Calculated properties

alpha-cristobalite SiO2 (101) surface carrying 4.9 × 10¹⁴ NH2/cm², band of the antisymmetric N-H stretch of weakly hydrogen-bonded NH2 bonded to Si (7 modes per cell) at the reacting site before the step N-H* + HfCl4 → N-HfCl3* + HCl, 1.6 nm² cell | DFT (PBEsol) (remark: not checked against measurements; one of several forms of this termination) | infrared intensity (per cell, field normal to the surface): 47 km/mol
silicon (001) (clean, 2x1 reconstruction), band of the umbrella of CH3 bonded to Si (one mode per cell) at the reacting site after the step SiH3CH3(g) → SiH2CH3* + H* (at the two atoms of one dimer (bare Si and bare Ge)), 2.4 nm² cell | DFT (PBEsol) (remark: not checked against measurements; the product may have lower forms) | infrared intensity (per cell, field normal to the surface): 0.5 km/mol